DFT results

At the LDA level, Rb3TaSeTe3 (R3m) shows a calculated min. direct gap of 1.360 eV. According to HSE06, MgAu2SnSe4 (I-4) has a calculated min. direct gap of 0.339 eV and a reciprocal of the direction-averaged inverse hole effective mass of 0.135 m_e. At the DD-r2SCANH level, C7H4BrNO (P2_1) shows a calculated min. direct gap of 5.097 eV. At the r2SCAN+D4+SOC level, Cu2CdSiS2Se2 (C2) ([100]–[010] shear strain: +1.5%) shows a calculated min. direct gap of 1.110 eV.